Computed values

GLLB-SC run on W2Mo2S7Se (Pm) finished: theoretical lowest direct bandgap = 1.724 eV
HSE06@PBE run on Ge2ZrHfO6 (Pmm2, #25) finished: theoretical lowest direct bandgap = 3.128 eV